{"formula": "Pd4Au3Sn2 intermetallic", "sg": "#12", "case": "(010)-oriented surface, 8.3 Å film", "xc": "HSE06", "remark": "doubtful", "density of states within about 0.2 eV of the Fermi level [states/eV per atom]": 0.282}
{"formula": "Pd5InSb (palladium indium antimonide)", "sg": "#123", "xc": "AM05", "density of states within about 0.4 eV of the Fermi level [states/eV per atom]": 0.234}
{"formula": "Sc4Pt2Ag intermetallic", "sg": "#166", "case": "(0001)-oriented surface, 14.8 Å film", "xc": "r2SCAN", "mean distance to the nearest neighbour [Å]": 2.785, "distance between the film's outermost nuclei [Å]": 13.16, "shortest distance between two atoms [Å]": 2.743}
{"formula": "ZrSn4S4Se6", "sg": "P3m1", "case": "P substituting for Se (site 4 of 6), 1 in 18", "xc": "LDA", "remark": "doubtful: it includes the strain energy of another functional's geometry", "substitution energy [eV]": 1.81}
{"formula": "MoAlB4 (molybdenum aluminum boride)", "sg": "#71", "case": "substitutional C impurity at the B site, 1 in 16", "xc": "HSE06", "substitution energy [eV]": 1.73}
{"formula": "antifluorite Mg2Ge", "sg": "#225", "case": "substitutional Mo impurity at the Mg site, 1 in 32", "xc": "vdW-DF", "remark": "doubtful: it includes the strain energy of another functional's geometry", "substitution energy [eV]": 2.90}
{"formula": "ordered ZnSe0.5Te0.5 (110)", "sg": "#122", "case": "10.4 Å film", "xc": "HSE06", "theoretical smallest direct gap [eV]": 2.632, "observed": "bulk ZnSe0.5Te0.5 (alloy, F-43m): band gap 2.12 eV"}
{"formula": "Hf4NiGe4 (hafnium nickel germanide)", "sg": "#12", "case": "substitutional W impurity at the Hf site (14-fold site), 1 in 12", "xc": "r2SCAN", "lattice constant a [Å]": 9.806, "lattice constant b [Å]": 3.745, "lattice constant c [Å]": 8.822, "mean distance from the doped site to its 14 nearest neighbours [Å]": 3.004, "change in volume per atom [%]": -1.352}
{"formula": "Zn3Ta2O8 (zinc tantalum oxide)", "sg": "#15", "case": "substitutional Sb impurity at the Zn site (site 2 of 2), 1 in 6", "xc": "PBEsol", "remark": "doubtful: two programs disagree under PBEsol", "substitution energy [eV]": 3.15}
{"formula": "BaLaSiGe", "sg": "#36", "xc": "MACE-MPA-0 (machine-learned potential)", "shear modulus (Hill average) [GPa]": 23.98, "Young's modulus (Hill average) [GPa]": 59.26, "highest zone-centre vibration of the computed cell [cm⁻¹]": 222.9, "energy of mixing from BaLaSi2 and BaLaGe2 in the Cmcm structure [meV/atom]": 14.82, "Poisson's ratio (Hill average)": 0.236, "longitudinal speed of sound in a polycrystal [km/s]": 3.613}
{"formula": "Ti3Mo5 intermetallic", "sg": "#12", "case": "(010)-oriented surface, 9.0 Å film", "xc": "PBEsol", "work function [eV]": 4.61}
{"formula": "MnFe2Al3 intermetallic", "sg": "#123", "case": "(101)-oriented surface, 10.8 Å film", "xc": "PBEsol+DMFT", "theoretical band gap [eV]": 0.00}
{"formula": "MgPbSn4Se6 (magnesium lead tin selenide)", "sg": "#10", "case": "neutral interstitial O, 24-atom cell, from the pure elements", "xc": "WC", "remark": "doubtful: it includes the strain energy of another functional's geometry", "defect formation energy [eV]": -0.63}
{"formula": "Cu2Zn3 intermetallic", "sg": "#43", "case": "(100)-oriented surface, 4.3 Å film", "xc": "PBEsol", "surface energy [J/m²]": 1.10}
{"formula": "Zn3Se2Te", "sg": "I-4m2", "case": "As substituting for Se, 1 in 10", "xc": "r2SCAN+D3(BJ)-ATM", "substitution energy [eV]": 2.04}
{"formula": "BiTeS2O", "sg": "P4/nmm", "case": "(100) surface, 11.8 Å film", "xc": "r2SCAN", "mean distance to the nearest neighbour [Å]": 2.371, "distance between the film's outermost nuclei [Å]": 10.10, "shortest distance between two atoms [Å]": 2.108}
{"formula": "CdZn3S4", "sg": "R3m", "xc": "Stillinger-Weber (force field)", "volume [Å³ per atom]": 21.0}
{"formula": "TiAu4 intermetallic", "sg": "#87", "xc": "PBEsol", "remark": "doubtful: the average over energy may be far from the value at the Fermi level itself, and can even change the other way", "density of states within about 0.4 eV of the Fermi level [states/eV per atom]": 0.736}
{"formula": "Ta3Mo intermetallic", "sg": "#11", "case": "(010)-oriented surface, 4.6 Å film", "xc": "PBEsol", "density of states within about 0.2 eV of the Fermi level [states/eV per atom]": 1.312}
{"formula": "CaPS3", "case": "substitutional Ge impurity at the P site in a sheet, 1 in 6", "xc": "r2SCAN", "remark": "doubtful: the cell's symmetry or starting geometry may have kept it from a lower structure", "ionization potential [eV]": 7.09}
{"formula": "YFe4Sn6 intermetallic", "sg": "#121", "xc": "PBEsol", "energy of formation [eV per atom]": -0.21}
{"formula": "Sr3NiIrO6 (strontium nickel iridium oxide)", "sg": "#167", "case": "substitutional Al impurity at the Ni site, 1 in 4", "xc": "r2SCAN+rVV10", "substitution energy [eV]": -4.61}
{"formula": "Pb7SnSe3Te5", "sg": "#1", "xc": "HSE06", "theoretical widest gap near the Fermi level [eV]": 0.461, "theoretical gap between filled and empty levels [eV]": 0.461}
{"formula": "AgCuF6", "sg": "R-3", "xc": "HISS", "theoretical band gap [eV]": 3.55}